DFT results

As2 Li3 Tm1 in #164; r2SCAN; mean Bader charge on lithium atoms: 0.85 e; mean Bader charge on thulium atoms: 1.77 e; mean Bader charge on arsenic atoms: -2.16 e
Au3 Pd2 Sn2 in #12; r2SCAN; ρλ along the worst axis: 15.7 ×10⁻¹⁶ Ω m²
Al1 Pt1 Zn2 in #59; r2SCAN; electronic DOS at the Fermi energy: 0.25 per eV per atom
Ga2 Nb1 Zn1 in #119; r2SCAN (remark: metallic, and in good metals electrons carry most of the heat); B/G ratio: 1.55; longitudinal sound velocity: 5.59 km/s; shear wave velocity: 3.29 km/s; average sound speed v_avg: 3.65 km/s; Debye temperature (ΘD): 434 K; κL,min: 1.1 W/(m K)
C20H25NO5 in P1; r2SCAN+rVV10; energy offset between the first and second valence bands: 0.02 eV
Ca2MoF8 in C2/m; r2SCAN+U; E_form: -3.50 eV atom⁻¹
Ba8 Mn8 O23 in #38; r2SCAN+U; valence-band separation Ev1 − Ev2 within the VBM spin channel: 0.00 eV
Al3 Ga2 Sr1 in #12; r2SCAN; mean Bader atomic volume of strontium: 20.1 Å³; mean Bader atomic volume of gallium: 29.0 Å³; mean Bader atomic volume of aluminum: 15.5 Å³
As4 Sn2 Sr3 in #14; r2SCAN + SOC; band gap Eg including spin-orbit coupling (r2SCAN): 0.91 eV
Ca1 P2 Pd2 in #123; r2SCAN; imaginary part of the dielectric constant due to interband transitions at 0.5 eV: 50; imaginary part of the dielectric constant due to interband transitions at 0.75 eV: 44; imaginary part of the dielectric constant due to interband transitions at 1 eV: 17; imaginary part of the dielectric constant due to interband transitions at 1.25 eV: 12; imaginary part of the dielectric constant due to interband transitions at 1.5 eV: 11; imaginary part of the dielectric constant due to interband transitions at 2 eV: 9.8
PbOs2O2Cl6 in Immm; r2SCAN+rVV10; hole eff. mass (a direction): 0.14 m_e; mh* along b: 22 m_e; hole effective mass along [001]: 35 m_e
F2 Rb1 Tl1 in #26; r2SCAN; F 2p orbital occupancy per atom: 5.7; occupied F 2p band centre relative to the VBM: -2.61 eV